DFT results

Compound & Symmetry & Case & Method & Remark & Highest thermodynamically stable charge state [e] \\
\hline
monoclinic hafnium oxide & P2$_{1}$/c & pair made of La at the Hf position and Lu at the Hf position & DFT-HSE06 & the host may rearrange around La_Hf–Lu_Hf(+2); shallow levels aren't counted & 2 \\